Compound, Symmetry, Functional, Result
Ir2Os2LaSrSi4, No. 21, r2SCAN meta-GGA, E_form -0.86 eV/atom
MgMnO3, R-3, r2SCAN+U, density ρ 4.37 g/cm^3; energy relative to competing phases -5 meV per atom